formula, system, functional, remark, result
gas-phase dissociative ionization e⁻ + Hf(NMe2)3(O2CH) → Hf(NMe2)2(O2CH) + NMe2⁺ (rearranged) + 2 e⁻, -, B2GP-PLYP-D3(BJ)//ωB97X-D3(BJ), not checked against measurements, thermochemical reaction threshold ΔE(0 K) 10.02 eV
(10-10) face of AlN whose topmost Al atoms each carry one NH2 and whose topmost N atoms each carry one H, "loss peak (mostly the symmetric N-H stretch of weakly hydrogen-bonded NH2 bonded to Al) in the infrared difference spectrum (after less before, reacting groups only, field normal to the surface, 20 cm-1 line width) of the step N-H* + HfCl4 → N-HfCl3* + HCl, A_cell = 0.9 nm²", r²SCAN+rVV10, not checked against measurements; noisy force constants; the product may have lower forms, "integrated IR intensity of a single line as high as the loss peak, per cell 1.5 km/mol"
amorphous ZrO2 on amorphous SiO2, Zr atom (bonded to 7 O at 1.98 to 2.39 Å; 2.9 Å from the defect's centre; 0.9 Å into the amorphous ZrO2 from the interface) at an O vacancy (charge +1; spin moment 1 μB; 2.8 Å into the amorphous ZrO2 from the interface) in a stack, HSE06 hybrid DFT, one small model of the interface; includes a wider rearrangement of the stack; atoms move off their sites, ground-state Zr partial charge from intrinsic atomic orbitals 1.45 e
α-cristobalite SiO2(101) with a single-silanol density of 4.9 nm⁻², "loss peak (mostly the O-H stretch of hydrogen-bonded OH bonded to Si; the lower in wavenumber of 2 such) in the infrared difference spectrum (after less before, reacting groups only, field normal to the surface, 20 cm-1 line width) of the step Hf-O-H* + SiH(NMe2)3 → Hf-O-SiH(NMe2)2* + HNMe2 (earlier: HfCl4 binds at O-H and loses Cl as HCl, then H2O replaces the grafted group's Cl with OH, releasing HCl (three times)), A_cell = 1.6 nm²", r²SCAN+rVV10, such values missed their lab check in r2SCAN+rVV10; the product may have lower forms, band position (harmonic approximation) 3331 cm-1